Task: estimate the PBEsol+D3(BJ) result for Si substituting for Al (4-fold site) in MgInAlO4 (Cm) (1 in 4) (remark: doubtful).
Answer: total spin moment per cell 0.120 μ_B and maximum atom-resolved spin moment 0.019 μ_B